Simulation summary

We ran HSE06 on Cd3ZnTe2Se2 (Cmm2) (remark: doubtful: it includes the strain energy of another functional's geometry) and found that its mixing energy relative to Cd3ZnSe4 and Cd3ZnTe4 in the P-43m structure is 16.43 meV/atom. When the (11-20) face of nickel germanide (NiGe) (R-3m, no. 166) (7.0 Å thick) is calculated with PBEsol, the specific surface energy is 1.03 J/m². When a 2D form of HfSSe (P3m1, no. 156) (1L) is calculated with PBE+rVV10L, the theoretical minimum direct band gap is 1.600 eV. When the (010) face of distrontium silicide (Sr2Si) (Pnma, no. 62) (10.2 Å thick) is calculated with PBEsol, the electron affinity is 2.50 eV.